Q: What does HSE06 ΔSCF on r2SCAN+rVV10 geometries give for a C atom (in a molecule with no bond to the surface; bonded to H, N and C; one of 2 alike) of intact adsorbed pyrrole on SiO2(101) (α-cristobalite, single SiOH: 4.9 nm⁻²) (coverage 0.61 per nm²) (remark: its lab check passed, but had no case like this)?
A: The core-level C 1s binding energy (from the vacuum level of the adsorbate-free surface, calibrated to one measured line) is 290.68 eV.